Computed values

DFT-PBEsol gives PdPtNiSi3 [No. 25] a mean atomic volume of 14.2 Å³ per atom.
GFN1-xTB (tight binding) predicts that TiRh7 [No. 225] (biaxial ε∥ = -1%, (110) plane) has a mean atomic volume of 14.0 Å³ per atom.
HSEsol gives Zr2Au4Cd3 [No. 164] a mean atomic volume of 18.8 Å³ per atom.
SevenNet-0 (machine-learned potential) gives CrFe2Ni5 [No. 139] (biaxial ε∥ = -2%, (001) plane) a mean atomic volume of 10.9 Å³ per atom.
DFT-PBEsol gives ordered Hf2.5Ti0.5CN2 [No. 12] (biaxial ε∥ = +1%, (001) plane) a mean atomic volume of 11.5 Å³ per atom.
DFT-r2SCAN gives Ti4CoNi3 [No. 8] (ordered, space group Cm, 50% unlike pairs) a mean atomic volume of 13.3 Å³ per atom.
DFT-PBEsol predicts that ordered CuGa0.5Al0.5Se2 [No. 5] has a mean atomic volume of 21.4 Å³ per atom.
MACE-MPA-0 (machine-learned potential) gives MoCr2Ge [No. 40] (biaxial ε∥ = -1%, (010) plane) a mean atomic volume of 13.1 Å³ per atom.
DFT-PBEsol predicts that Sc4Mn4PbSi3 [No. 107] (ferromagnetic (101) sheets with alternating magnetization) (remark: doubtful: the cells may differ in a second way, such as a distortion that only some of them made, so their differences needn't come from the stated change) has a mean atomic volume of 16.3 Å³ per atom.
rev-vdW-DF2 gives Hg3GeO4 [No. 1] (biaxial ε∥ = -0.75%, (100) plane) a mean atomic volume of 17.7 Å³ per atom.
BEEF-vdW predicts that CaPd4O8 [No. 166] has a mean atomic volume of 14.7 Å³ per atom.
SevenNet-0 (machine-learned potential) predicts that Ba5ZnCd5 [No. 38] (biaxial ε∥ = -1%, (001) plane) has a mean atomic volume of 36.5 Å³ per atom.
mBEEF predicts that Ba2GeTe3 [No. 164] has a mean atomic volume of 38.4 Å³ per atom.
SevenNet-0 (machine-learned potential) predicts that NbWGe2Si2 [No. 12] (at 2.5 GPa) has a mean atomic volume of 15.0 Å³ per atom.
MACE-MPA-0 (machine-learned potential) gives CrNi4 [No. 87] a mean atomic volume of 11.1 Å³ per atom.
MACE-MPA-0 (machine-learned potential) gives Co9AgCu2 [No. 2] a mean atomic volume of 11.7 Å³ per atom.
PET-OMat-S (machine-learned potential) predicts that Nb16CuPt [No. 65] (biaxial ε∥ = +0.8%, (010) plane) has a mean atomic volume of 17.9 Å³ per atom.
PET-OMAD-S+D3(BJ) (machine-learned potential) gives GaAl5P4As2 [No. 8] a mean atomic volume of 20.6 Å³ per atom.
SevenNet-0 (machine-learned potential) gives MnFe3Se4 [No. 111] a mean atomic volume of 19.0 Å³ per atom.
DFT-r2SCAN predicts that CoIrSb2O8 [No. 2] (biaxial ε∥ = -1.5%, (010) plane) has a mean atomic volume of 11.0 Å³ per atom.
PET-OMAD-S (machine-learned potential) gives Y3PSb2 [No. 164] (biaxial ε∥ = +0.75%, (0001) plane) a mean atomic volume of 26.4 Å³ per atom.
PET-OMAD-S (machine-learned potential) predicts that Ta4IrRhAl6 [P-3m1] has a mean atomic volume of 15.1 Å³ per atom.
rev-vdW-DF2 gives HfSn2S6 [No. 162] a mean atomic volume of 23.1 Å³ per atom.
rVV10 gives C4H2N2S4 [No. 14] (at 4.5 GPa) a mean atomic volume of 12.5 Å³ per atom.
r2SCAN+rVV10 predicts that C12F8N4S2 [No. 12] has a mean atomic volume of 12.3 Å³ per atom.
EAM (force field) predicts that FeCo3Ni2 [No. 38] has a mean atomic volume of 11.1 Å³ per atom.
GAM predicts that MgPd5Hg2 [I4/mmm] (remark: doubtful: it relaxed to a cell whose proportions differ from the given one's by over 8%) has a mean atomic volume of 17.7 Å³ per atom.
MACE-MPA-0 (machine-learned potential) gives W2Ru5Ir [No. 38] a mean atomic volume of 14.5 Å³ per atom.
MS1 predicts that Ti2Ni4AlGa [P4/mmm] (remark: doubtful: the cell isn't fully relaxed) has a mean atomic volume of 12.6 Å³ per atom.
DFT-r2SCAN predicts that Cs2TlAlCl6 [No. 225] (biaxial ε∥ = +0.75%, (111) plane) has a mean atomic volume of 31.3 Å³ per atom.
PET-OMat-S (machine-learned potential) predicts that Fe3CoNi8 [No. 65] (biaxial ε∥ = +1%, (001) plane) has a mean atomic volume of 11.1 Å³ per atom.
SevenNet-0 (machine-learned potential) gives Tl3WO3F3 [No. 146] a mean atomic volume of 20.0 Å³ per atom.